{"formula": "the reaction C2H5* → CH3* + CH2* on Ru(0001)", "xc": "RPBE//rev-vdW-DF2", "remark": "not checked against measurements", "reaction energy (each species adsorbed separately) [eV]": -0.11}